1. orthorhombic perovskite TbRhO3: r2SCAN shear modulus 78 GPa, elastic modulus (E) 208 GPa
2. Pr12Ni6Bi (Im-3): r²SCAN+rVV10 bulk modulus B 48 GPa